formula & functional & ΔE vs. initial structure [eV] \\
\hline
HfO2: monoclinic HfO2 with 1 F, 3 O and 1 Si added, and 1 Hf removed, in charge state −1, structure 467b0a & PBEsol & -0.16 \\
Si: the Si(001) surface with 3 F added, structure ede219 & PBEsol & -1.99 \\